First-principles data

We ran r2SCAN on W5Mn2B13 (space group P-6m2) and found that its net magnetic moment μ is 0.00 Bohr magnetons per atom.

We ran HSE06 on monoclinic LuCd₂TaO₆ (space group No. 14) and found that its net magnetic moment μ is 0.00 Bohr magnetons per atom.

When trigonal Bi₂Th₃O₇Se₂ (space group No. 164) is calculated with r²SCAN+rVV10, the computed bandgap is 1.06 eV.

We ran PBE on Sc5Pt8Al3 (space group Pm-3m) and found that its cell volume per atom is 16.8 Å3/atom.

We ran r2SCAN on tetragonal NiInSn₂ (space group No. 129) and found that its D_calc is 7.80 g cm⁻³, its cohesive energy (E_coh) is 3.50 eV/atom and its DOS at EF is 0.36 per eV per atom.

When CeRh2Si2 (space group I4/mmm) is calculated with PBE, the net magnetic moment μ is 0.12 Bohr magnetons per atom.

We ran r²SCANh on tetragonal Cu₂GaAlS₄ (space group No. 115) and found that its formation energy is -0.88 eV/atom.

We ran r2SCAN on monoclinic NaNiTiO₄ (space group No. 11) and found that its maximum local moment m_max is 0.86 Bohr magnetons, its magnetic polarization J is 0.14 T and its energy change from FM to the most stable non-FM ordering is 10 meV per magnetic atom.

We ran PBE on Sr3Al2Sn2 (space group Immm) and found that its net magnetic moment μ is 0.00 Bohr magnetons per atom.

We ran r²SCAN+U on monoclinic Co₃PdF₁₂ (space group No. 15) and found that its maximum local moment m_max is 3.11 Bohr magnetons, its magnetic polarization J is 0.00 T and its energy change from FM to the most stable non-FM ordering is -78 meV per magnetic atom.

We ran r²SCAN0 on Li5BrF4 (space group I4/m) and found that its cell volume per atom is 10.9 Å3/atom.

We ran r2SCAN on tetragonal Mn₃RhAl₄ (space group No. 123) and found that its cell volume per atom is 13.7 Å3/atom.

We ran r²SCAN+rVV10 on orthorhombic CdV₂O₅ (space group No. 59) and found that its computed bandgap is 1.00 eV.

We ran r2SCAN on tetragonal K₇Cu₂F₁₁ (space group No. 139) (remark: the magnetic order is undecided) and found that its net magnetic moment μ is 0.10 Bohr magnetons per atom.

We ran r2SCAN on orthorhombic Li₅CuO₃ (space group No. 67) and found that its r2SCAN-calculated ε_inf is 3.62.

When tetragonal NaMnN₂ (space group No. 122) is calculated with r2SCAN, the cell volume per atom is 12.7 Å3/atom.